Calculated properties

Task: estimate the HSE06 result for MgZrRu4 in F-43m.
Answer: mean atomic volume 15.7 Å3/atom